First-principles data

We ran HSE06 ΔSCF on r²SCAN+rVV10 geometries on a surface Ge atom (bonded to 2 Ge, and to 2 O of the adsorbate; 1.6 Å below the adsorbate-free surface's top heavy atom) beside reacted RuO4 (turned into HO4Ru (with H from the slab, on Ge)) on OH- and H-passivated Ge(100)-2×1 (one of each per dimer, OH lining one side of the row and H the other) (coverage 0.78 × 10¹⁴ cm⁻²) (remark: its lab check passed, but had no case like this; a 3p hole stands in for the 3d one; other products may be lower) and found that its Ge 3d5/2 BE (vs. E_vac of the adsorbate-free surface, one-point calibration to experiment) is 34.89 eV and its germanium 3d5/2 core-electron binding energy shift (ΔCEBE) from the same level in the substrate is 0.94 eV. We ran r²SCAN ΔSCF on r²SCAN+rVV10 geometries on a Ge atom (in Cl3Ge; bonded to 3 Cl, and to O of the surface) of reacted GeCl4 (split into Cl3Ge (on Hf and O) and Cl (on Hf)) on bare monoclinic HfO2(-111) (coverage 0.76 per nm²) (remark: its lab check passed, but had no case like this; a 3p hole stands in for the 3d one; other products may be lower; less sure, as electrons probably drifted into a level that the hole pulls down) and found that its Ge 3d5/2 BE (vs. E_vac of the adsorbate-free surface, one-point calibration to experiment) is 38.26 eV. We ran r²SCAN ΔSCF on r²SCAN+rVV10 geometries on a surface Ge atom (bonded to 2 Ge and Si, and to O and Ru of the adsorbate; 2.7 Å below the adsorbate-free surface's top heavy atom) beside reacted RuO4 (split into ORu (on Ge and Si), 2 × O (on Ge and Si) and O (on Si)) on (100)-oriented Si0.5Ge0.5 with a bare surface (tilted dimers, p(2×2) superstructure) (coverage 0.82 × 10¹⁴ cm⁻²) (remark: its lab check passed, but had no case like this; one random arrangement of the alloy; a 3p hole stands in for the 3d one; other products may be lower) and found that its Ge 3d5/2 BE (vs. E_vac of the adsorbate-free surface, one-point calibration to experiment) is 34.48 eV, its germanium 3d5/2 core-electron binding energy shift (ΔCEBE) from the same level in the substrate is 0.57 eV, its Ge 3d5/2 core-level shift excluding final-state screening, relative to the same line of the substrate is 0.57 eV and its relaxation contribution to the Ge 3d5/2 chemical shift with respect to the substrate peak is 0.00 eV.